Computed values

Formula	Symmetry	lab value	Functional	Remark	Formation energy [eV/atom]
Al₉BaCo₂	P6/mmm	-	PBE	-	-0.42
15R-zinc(II) sulfide	-	ZnS (zincblende, F-43m): formation enthalpy = -206 kJ/mol (298.15 K)	PBEsol	-	-0.81
TaTiN2	P-6	-	MACE-MPA-0 (machine-learned potential)	-	-1.25
ThCr2Si2-type KNi₂Se₂	I4/mmm	-	SevenNet-l3i5 (machine-learned potential)	-	-0.54
BiClCuSb	P3m1	-	LDA	-	-0.20
S₂Se₈V₂Zr₃	P3m1	-	vdW-DF-cx	doubtful: it includes the strain energy of another functional's geometry	-1.20
LaNbO₆Pb₂	Pmm2	-	SevenNet-l3i5 (machine-learned potential)	-	-2.16
PbS₂Zn	R3m	-	PBE	-	-0.54
As₂SrZn₂	P3̄m1	-	LDA	-	-0.65
CuGdSn	P6₃mc	-	PBE	-	-0.60
CdHgS₄Zn₂	P3m1	-	r²SCAN	-	-0.70
GaInNSb	P3m1	-	PBE	-	0.08